unsupported (010) nanosheet comprising 5 cationic layers of m-ZrO2 (P21/c), bare surfaces; r2SCAN+rVV10 (remark: not checked against measurements; it may have no barrier to the lower form; only metastable); average Bader charge on the cations of cation plane 1, counting from the surface of higher vacuum energy 2.62 e; average Bader charge on the cations of cation plane 2, counting from the surface of higher vacuum energy 2.66 e; average Bader charge on the cations of cation plane 3, counting from the surface of higher vacuum energy 2.67 e; average Bader charge on the cations of cation plane 4, counting from the surface of higher vacuum energy 2.67 e; average Bader charge on the cations of cation plane 5, counting from the surface of higher vacuum energy 2.58 e